DFT results

tetragonal PbBrCl₃ in I4mm / rev-vdW-DF2 / magnetic moment per atom: 0.00 Bohr magnetons per atom
orthorhombic BaDyCuTe₃ in Cmcm / r2SCAN+rVV10 / ΔH_f: -1.48 eV atom⁻¹
TmAsO4 in I41/amd / r²SCAN / ΔH_f: -2.66 eV atom⁻¹
Li11Ta3O12F2 in C2/m / r2SCAN+rVV10 / volumetric mass density: 5.65 g/cm^3 / decomposition energy (negative if stable): 3 meV/atom / cohesive energy E_c: 5.62 eV atom⁻¹
NV⁻ in 3C-SiC at (+2, +2, +2)% strain, 3% ¹³C and 4.7% ²⁹Si / r2SCAN hyperfine tensors in a cluster-correlation expansion (single nuclei) / inhomogeneous spin coherence time: 0.350 µs
trigonal K₃Nb₃O₆(BO₃)₂ in P31m / r2SCAN+rVV10 / calculated E_gap: 2.85 eV
cubic Ba₂InSbO₆ in Fm3̄m / r2SCAN+rVV10 / atomic volume: 14.1 A^3/atom
GaN: GaN with 4 H added, structure 93a4be / PBEsol / energy difference ΔE with respect to the starting configuration: -2.97 eV
orthorhombic ZrGeSb (1 0 1) surface in Pnma / RPBE / RPBE-calculated hydrogen adsorption energy ΔE_H*: -0.35 eV / CH₃ adsorption energy (RPBE): 0.57 eV / energy of adsorption of H minus that of CH₃ using the Hammer–Hansen–Nørskov revised PBE (RPBE) functional: -0.92 eV
hexagonal Th₅Sn₄ (101̄1) surface in P6₃/mcm / GGA-PBE / surface energy: 1.19 J m-2
Ba2SrPd2 in R-3m / r²SCAN / magnetic moment per atom: 0.00 Bohr magnetons per atom
tetragonal PbLu₃V₄O₁₆ in I4̄, gap: HSE06, wavelength: 589, thickness: 500 / r2SCAN with independent particles and HSE06's gap / variation of the optical absorption onset with polarisation: 0.00 eV / abs. coeff. (589 nm): 0.00 per μm / maximum theoretical power conversion efficiency (PCE) of a solar absorber layer 500 nm thick: 8.6 % / high-frequency dielectric constant ε_∞ in the independent-particle approximation: 4.90